La3ScSb3 (space group I4/mmm, no. 139) | r2SCAN+rVV10 | formation energy per atom: -1.3 eV atom⁻¹